First-principles data

DFT (r2SCAN) gives BeSnAsP (space group I2₁2₁2₁, no. 24) (for T = 600 K) a median MFP of heat-carrying phonons of 140 nm, a κ-weighted median phonon speed of 2.7 km s⁻¹ and a median lifetime of heat-carrying phonons of 48 ps.

r2SCAN+U predicts that TlCrMo2O8 (space group Pnma) has a vib. free energy (50 K) of 68 meV/atom, a vib. free energy (100 K) of 65 meV/atom, a vib. free energy (200 K) of 51 meV/atom, a vib. free energy (298 K) of 30 meV/atom, a vib. free energy (600 K) of -70 meV/atom and a vib. free energy (1000 K) of -257 meV/atom.

r2SCAN+rVV10 predicts that Na4HgAs2 (space group R-3m) has a root mean square atomic displacement (Na, ∥ c, 298 K) of 0.185 Å, a √⟨u_⊥c²⟩ of Na at 298 K of 0.151 Å, a root mean square atomic displacement (Hg, ∥ c, 298 K) of 0.118 Å, a √⟨u_⊥c²⟩ of Hg at 298 K of 0.156 Å, a root mean square atomic displacement (As, ∥ c, 298 K) of 0.119 Å and a √⟨u_⊥c²⟩ of As at 298 K of 0.135 Å.

DFT (r2SCAN) gives ZnAl2SiO6 (space group C2/c) (remark: without LO-TO splitting) a maximum zone-center phonon frequency (no LO-TO splitting) of 1145 1/cm.

DFT (r2SCAN) gives Zr₆ON (space group R-3, no. 148) a resistivity ρa at room temperature of 74 μΩ·cm and a resistivity parallel to c at room temperature of 49 μΩ·cm.

HSE06+SOC gives electrons in zincblende gallium antimonide (space group F-43m, no. 216) a thermopower at 600 K for a doping level of 1e+18 cm⁻³ of -430 uV/K, a thermopower at 600 K for a doping level of 1e+19 cm⁻³ of -279 uV/K and a thermopower at 600 K for a doping level of 1e+20 cm⁻³ of -141 uV/K.

HSE06+SOC predicts that electrons in lithium orthotellurate (space group R-3, no. 148) has a thermopower at room temperature for a doping level of 1e+18 cm⁻³ of -424 uV/K, a thermopower at room temperature for a doping level of 1e+19 cm⁻³ of -232 uV/K and a thermopower at room temperature for a doping level of 1e+20 cm⁻³ of -79 uV/K.

DFT (r2SCAN) predicts that Pr2InGe2 (space group P4/mbm) has an intraband plasma frequency Ωp of 3.4 eV, a ⟨v_F²⟩^(1/2) of 0.53 ×10⁶ m/s, a density of states at the Fermi level for both spins of 0.41 per eV per atom, a dimensionless electron–phonon coupling (EPC) strength λ of 0.51, a λtr of 0.53 and an energy below which phonons contribute 50% of the transport coupling constant λtr of 11 meV.

DFT (r2SCAN) gives AlB2-type TaB2 (space group P6/mmm) a mean on-site interatomic force constant (IFC) for Ta of 230 N/m and a mean on-site interatomic force constant (IFC) for B of 255 N/m.

r2SCAN+rVV10 gives thulium oxyiodide (space group P4/nmm, no. 129) (for T = 600 K) a median MFP of heat-carrying phonons of 5.0 nm, a κ-weighted median phonon speed of 2.3 km s⁻¹ and a median lifetime of heat-carrying phonons of 2.5 ps.

r2SCAN+U gives Mg₂MnNb₂O₈ (space group C2/c, no. 15) (for T = 600 K) a phonon thermal conductivity along the a axis of 2.4 W/m·K, a lattice thermal conductivity along [010] of 2.5 W/m·K and a lattice part of the thermal conductivity along c of 3.4 W/m·K.

r2SCAN+rVV10 and HSE06 predicts that Mg4MnTe5 (space group I-4) (remark: signs depend on the cell's orientation) has an e14 of 0.11 C m⁻², an e15 of 0.08 C m⁻², an e31 of 0.08 C m⁻² and an e36 of 0.11 C m⁻².

DFT (r2SCAN) gives thulium vanadate (space group I4₁/amd, no. 141) an ω_max of 982 1/cm, a highest Γ-point LO phonon wavenumber of 976 1/cm, a mean phonon frequency of 388 1/cm, a ΘD from the first moment of the phonon DOS of 745 K, a largest phonon DOS gap of 267 1/cm and a vibrational zero-point energy of 72.2 meV/atom.

DFT (r2SCAN) gives zinc sulfide (space group P3m1, no. 156) an elastic constant C11 of 130 GPa, an elastic constant C12 of 59.6 GPa, an elastic constant C13 of 45.4 GPa, an elastic constant C33 of 147 GPa, an elastic constant C44 of 30.7 GPa and an elastic constant C14 of 4.4 GPa.

r2SCAN+SOC predicts that SrNiC₂ (space group Amm2, no. 38) (remark: The undoped crystal's own electrons and holes change the coefficient by 10 μV/K or more up to 10¹⁹ per cm³ at 300 K, up to 10²⁰ at 600 K and up to 10²¹ at 900 K, and the second set's often at heavier doping and lower temperature too. Those values, of which some even have their sign reversed, hang on the gap, and on giving electrons and holes the same relaxation time. r2SCAN usually makes a gap too narrow. HSE06 gives these bands a gap of 0.51 eV) has an intrinsic electron or hole concentration at room temperature of 4.9e+18 cm⁻³, an intrinsic electron or hole concentration at 600 K of 5.1e+19 cm⁻³ and an intrinsic electron or hole concentration at 900 K of 1.5e+20 cm⁻³.

DFT (r2SCAN) gives skutterudite CeOs₄P₁₂ a ΔEf of -0.72 eV per atom.